At the r2SCAN level, the (110) surface of Ru2Co3 (Immm) (8.4 Å film) shows a net magnetization of 1.2 Bohr magnetons per atom.

According to r2SCAN, a thin (010)-oriented layer of Cu<sub>5</sub>Rh (about 7 Å thick, with Ni for the outermost Cu) has a net magnetization of 0.5 Bohr magnetons per atom.

At the r2SCAN level, CoKCl<sub>3</sub> (P6<sub>3</sub>/mmc, No. 194) shows a net magnetization of 0.6 Bohr magnetons per atom.

According to N12, Ni<sub>3</sub>Co<sub>2</sub>RuTa<sub>2</sub> (Amm2, No. 38) has a net magnetization of 0.0 Bohr magnetons per atom.

According to HSE06, the (110) surface of RuCoCuAl (F-43m) (8.2 Å film) has a net magnetization of 0.6 Bohr magnetons per atom.

According to WC, a thin (110)-oriented layer of AlDy (about 10 Å thick, with Lu for the outermost Dy) has a net magnetization of 1.2 Bohr magnetons per atom.

At the r2SCAN level, CrRh2 (I41/amd) (remark: doubtful) shows a net magnetization of 0.6 Bohr magnetons per atom.

According to PBEsol, a Cu<sub>3</sub>PtCo<sub>3</sub>(11-20) slab (R3m, No. 160) (5.1 Å film) has a net magnetization of 0.8 Bohr magnetons per atom.

According to HSE06, Cr<sub>3</sub>TiTe<sub>8</sub> (R-3m, No. 166) has a net magnetization of 0.7 Bohr magnetons per atom.

At the vdW-DF2 level, CaLaCo4As4 (P4/mmm) shows a net magnetization of 0.3 Bohr magnetons per atom.

At the r²SCAN+rVV10 level, a Cu<sub>5</sub>Ni<sub>4</sub>(100) slab (I4/mmm, No. 139) (11.2 Å film) shows a net magnetization of 0.2 Bohr magnetons per atom.

According to HSE06, an Al<sub>6</sub>Ni<sub>2</sub>Co<sub>3</sub>Rh(001) slab (C2/m, No. 12) (6.1 Å film) has a net magnetization of 0.3 Bohr magnetons per atom.

According to HSE06+D3(BJ), Ce<sub>2</sub>GeBr<sub>2</sub> (P-3m1, No. 164) has a net magnetization of 0.4 Bohr magnetons per atom.

According to r2SCAN, Ca4FeNi2C5 (C2/m) (remark: not the ground state) has a net magnetization of 0.2 Bohr magnetons per atom.

According to r2SCAN, a CmCl<sub>3</sub>(0001) slab (P6<sub>3</sub>/m, No. 176) (8.2 Å film) has a net magnetization of 1.8 Bohr magnetons per atom.

At the rVV10 level, VNbS<sub>4</sub> (C2/m, No. 12) shows a net magnetization of 0.3 Bohr magnetons per atom.

At the HSE06 level, a thin (110)-oriented layer of Pt<sub>5</sub>Co (about 8 Å thick ({100} on the underlying cubic axes)) shows a net magnetization of 0.6 Bohr magnetons per atom.

At the LDA+U level, PuBr3 (Cmcm) shows a net magnetization of 1.2 Bohr magnetons per atom.

According to PBEsol, ordered MnRu<sub>2</sub>Sb<sub>0.25</sub>As<sub>0.75</sub> (Pm-3m, No. 221) has a net magnetization of 1.0 Bohr magnetons per atom.

At the r²SCAN+D3(BJ) level, VZr<sub>2</sub>S<sub>4</sub>Te<sub>2</sub> (Cm, No. 8) shows a net magnetization of 0.1 Bohr magnetons per atom.

According to HSE06, ZnNi<sub>2</sub>Co<sub>2</sub>Ti<sub>3</sub> (Cm, No. 8) has a net magnetization of 0.5 Bohr magnetons per atom.

At the r2SCAN level, the (10-11) surface of Rh4NiSi2 (R-3m) (10.3 Å film) shows a net magnetization of 0.3 Bohr magnetons per atom.

According to HSE06, a TbLiSe<sub>2</sub>(11-20) slab (R-3m, No. 166) (8.1 Å film) has a net magnetization of 1.5 Bohr magnetons per atom.

At the BEEF-vdW level, BiPu<sub>4</sub>Sb<sub>3</sub> (Pm-3m, No. 221) shows a net magnetization of 2.5 Bohr magnetons per atom.

According to r2SCAN, Ni<sub>2</sub>Co<sub>2</sub>Ru<sub>3</sub> (R-3m, No. 166) has a net magnetization of 1.0 Bohr magnetons per atom.

At the BEEF-vdW level, ZnNi<sub>12</sub>Ge<sub>3</sub> (Im-3m, No. 229) shows a net magnetization of 0.1 Bohr magnetons per atom.

At the r2SCAN level, Pt<sub>5</sub>Fe<sub>4</sub>V (P4/mmm, No. 123) (remark: doubtful) shows a net magnetization of 1.4 Bohr magnetons per atom.

At the N12 level, NiCo<sub>5</sub>Rh (R3m, No. 160) shows a net magnetization of 1.3 Bohr magnetons per atom.

According to r²SCAN+rVV10, the (001) surface of MnFe2Pt8 (C2/m) (11.8 Å film) has a net magnetization of 1.2 Bohr magnetons per atom.

At the PBEsol level, the (001) surface of Eu5Pd2 (C2/c) (3.8 Å film) shows a net magnetization of 5.1 Bohr magnetons per atom.

At the PBEsol+SOC level, Ni<sub>5</sub>PdFe<sub>4</sub> (Pmmm, No. 47) shows a net magnetization of 1.4 Bohr magnetons per atom.

According to PBEsol, the (100) surface of Ta2VO6 (P42/mnm) (4.8 Å film) (remark: not the ground state) has a net magnetization of 0.3 Bohr magnetons per atom.